crystal & space group & case & theory & mean atomic volume [Å³ per atom] \\
\hline
ordered Hg$_{0.25}$Zn$_{0.75}$S & Cm & at 1 GPa & MACE-MPA-0 (machine-learned potential) & 21.5 \\
Be$_{2}$Nb & P6/mmm & - & HISS & 11.4 \\